First-principles data

r²SCAN gives Bi3Ca5 (P63/mcm, no. 193) a mean density of states in a window of roughly ±0.4 eV centred on E_F of 0.270 states/eV per atom. r2SCAN+rVV10+SOC gives Ga substituting for Al in monoclinic AlNbO4 (C2/m) (16.7% Ga) a calculated maximum bandgap in the neighbourhood of the Fermi energy of 4.025 eV and a calculated occupied-unoccupied gap of 4.025 eV. r²SCAN gives Al3GaIn2N6 (Pm, no. 6) a hole effective mass m_h* harmonically averaged over directions of 1.013 m0 and an energy of mixing ΔE_mix (reference states: InGa2N3 and InAl2N3, both in space group Pmn21) of -4.891 meV per atom. HSEsol predicts that the (10-10) surface of Ge2Mn3SiZr3 (P-62m, no. 189) (17.0 Å film) (remark: doubtful: it includes the strain energy of another functional's geometry) has a γ_surf of 2.46 J m-2. rVV10 predicts that NbS10Sn2Ti2 (C2/m, no. 12) has a lowest zone-center optical phonon frequency (negative if imaginary) of -82.98 cm⁻¹. HSE gives Rb3SeTe2 (P3, no. 143) a ρ of 3.572 g/cm³, a mean NN distance of 3.133 Å, an a-axis lattice constant of 9.825 Å, a c of 6.568 Å, a mean nearest-neighbour distance of Se of 2.585 Å and a mean nearest-neighbour distance of Te of 2.689 Å. r2SCANh predicts that AlMg4O8Ta (F-43m, no. 216) has a calculated maximum bandgap in the neighbourhood of the Fermi energy of 5.830 eV and a calculated occupied-unoccupied gap of 5.830 eV. rigid-ion Morse (force field) gives the (001) surface of NiO5Ti2 (Cmcm, no. 63) (9.8 Å film) a γ_surf of 1.44 J m-2.